Computed values

wurtzite GaN, defect pair of a Mn atom occupying a Ga lattice site and a N vacancy, charge +3, spin 2, about Cs symmetry, nucleus: Ga with 4 N at 1.92 to 1.98 Å, 2.97 Å from the atom with the most spin, mean of 2 alike by DD-PBE0 on HSE06 geometries -> nuclear quadrupole coupling constant (NQCC) of gallium-69 15.0 MHz, Voronoi spin population of the atom 0.010 electrons
monoclinic Ga₂O₃, defect pair of a Mg atom occupying a Ga lattice site and a Zn atom occupying a Ga lattice site, charge -1, spin 1/2, on the Ga site with 4 O at a mean 1.84 Å and the Ga site with 6 O at a mean 2.00 Å, about C1 symmetry, nucleus: Ga with 4 O at 1.81 to 1.88 Å, 1.88 Å from the atom with the most spin by r2SCAN on HSE06 geometries -> nuclear quadrupole coupling constant (NQCC) of gallium-69 21.9 MHz, Voronoi spin population of the atom -0.006 electrons